copper selenide (CuSe) (space group P6$_{3}$mc), (11$\bar{2}$0) slab; r²SCAN; work function φ 5.31 eV
Zr$_{2}$TeI$_{2}$(0001) surface (space group P$\bar{6}$2c); r2SCAN+rVV10; work function φ 3.35 eV